Calculated properties

B-for-Al substitution at the (21-30) 180° domain wall of wurtzite-structure AlN, kinked IDB*, kink spacing 2½ cells, migrating by kink motion, charge state 0, one defect per 123 Å² of wall by r²SCAN+rVV10 -> shortest bond distance around B at the energetically preferred domain-wall site 1.64 Å, AIM charge of B (Bader partitioning) at its optimal site at the domain wall 2.20 e, d_min(B) in the preferred domain 1.66 Å, Bader charge on B in the energetically favored domain 2.18 e